First-principles data

Within GGA-PBE, Ge₂NiPt₅Si₂ [Cm, no. 8] (biaxial ε∥ = -2%, (001) plane) is found to have a DOS at the Fermi level of 0.344 states/eV per atom. intermetallic CaGa₅ [F-43m, no. 216] was studied in LDA, where its DOS at the Fermi level equals 0.593 states/eV per atom. Within GGA-PBE, Si2CGe [R3m] (-1.5% uniaxial strain along [0001]) is found to have a DOS at the Fermi level of 0.210 states/eV per atom, a mean carrier speed at the Fermi energy of 6.683 10⁵ m/s, a strain energy of 1.991 meV/atom and a σ_uniaxial (tensile > 0) of -2.607 GPa. Within GGA-PBEsol, calcium zirconium silicide (CaZrSi₂) [Amm2, no. 38] (biaxially strained by +2% in the (001) plane, cell otherwise fixed) is found to have a DOS at the Fermi level of 0.498 states/eV per atom, a mean carrier speed at the Fermi energy of 4.001 10⁵ m/s, a strain energy of 12.06 meV/atom and a mean in-plane normal stress in the tension-positive convention of 4.697 GPa. Within GGA-PBEsol, strontium hafnium oxide (SrHf₃O₆) [P4/mmm, no. 123] is found to have a DOS at the Fermi level of 0.536 states/eV per atom. S₂Se₂VW [P3m1, no. 156] (with the lattice vectors of WMoS₂Se₂) was studied in vdW-DF2, where its DOS at the Fermi level equals 0.214 states/eV per atom, its electron spin polarization in an energy window around EF equals -73.50 % and its maximum local spin moment equals 0.967 μ_B. intermetallic Ru₃Rh₂Al₅ [P4/mmm, no. 123] (biaxial ε∥ = -1%, (100) plane) was studied in vdW-DF-cx (remark: doubtful: the k-mesh, or the interpolation on it, may be too coarse), where its DOS at the Fermi level equals 0.570 states/eV per atom. PtSeTe [P3m1, no. 156] (at 2 GPa) was studied in PBE+D3(BJ), where its DOS at the Fermi level equals 0.351 states/eV per atom and its mean carrier speed at the Fermi energy equals 5.262 10⁵ m/s.